Simulation summary

PBEsol+SOC run on Al2 N3 Sc1 (I-4m2, No. 119), substitutional Fe impurity at the Al site (FeAl), 1-in-10 replacement finished: total magnetic moment per cell = 4.997 μ_B, maximum spin magnetic moment on a single atom = 3.584 μ_B, maximum on-site orbital magnetic moment (absolute value) = 0.022 μ_B
r2SCAN+SOC run on SrAg2Al2 (I4/mmm), (100) surface, 4.3 Å film finished: work function Φ = 3.34 eV
HSE06 run on InAlGa3Sb5 (Cm) finished: calculated energy band gap = 0.79 eV
DD-r2SCANH run on SrB₂F₈ (No. 12), Zn-for-B substitution, 1/8 substitution finished: calculated largest gap near E_F = 8.728 eV, total magnetic moment per cell = 1 μ_B, maximum spin magnetic moment on a single atom = 0.380 μ_B
PBEsol run on Fe1 S4 V2 (C2/m, No. 12) finished: formation energy = -0.96 eV per atom
LDA run on Ba1 Bi1 O3 (P-1, No. 2), substitutional P impurity at the Bi site (PBi) (site 2 of 2), 1-in-6 replacement finished: density of states within about 0.4 eV of the Fermi energy = 0.104 states/eV per atom
PBEsol+DMFT run on Cr2 Pd1 Te4 (I4_1/amd, No. 141) finished: long-time d-shell moment in the paramagnet (maximum over sites) = 3.184 μ_B, maximum instantaneous local moment of a d shell = 3.432 μ_B
MS1 run on ZrNbO4 (I41md) (remark: doubtful: it includes the strain energy of another functional's geometry) finished: formation energy = -3.03 eV per atom
r2SCAN run on Cd2 Se4 Sn1 (Fmm2, No. 42) finished: directionally averaged hole effective mass (harmonic mean) = 0.395 m₀
HSE06 run on As1 Ge1 P1 Zn1 (Cc, No. 9) finished: calculated energy band gap = 1.62 eV
mBEEF run on Au1 Zr8(101) surface (I4/mmm, No. 139), 11.6 Å thick layer finished: density of states within about 0.2 eV of the Fermi energy = 1.277 states/eV per atom
r2SCAN run on MgCd2HgTe4 (R3m), (11-20) surface, 6.9 Å film finished: electron affinity = 3.67 eV